First-principles data

We ran r²SCAN+rVV10 on ordered Si1.5Ge0.5C [Imm2, No. 44] and found that its density of electronic states g(E) within roughly 0.2 eV on either side of the Fermi level is 0.122 states/eV per atom.

We ran GGA-PBE on SiCO4 [C2221, No. 20] (at 10 GPa) and found that its a-axis lattice constant is 6.084 Å, its cell parameter along the b axis is 6.092 Å, its unit cell dimension c is 5.971 Å, its ρ is 3.124 g/cm^3, its mean nearest-neighbour distance is 1.426 Å and its shortest C–X distance (X in the first shell) is 1.383 Å.